Simulation summary

When MnGe$_3$Te$_4$ [R3m, rhombohedral] is calculated with r²SCAN+rVV10, averaged at 300 K, the average hole effective mass is 0.20 m0.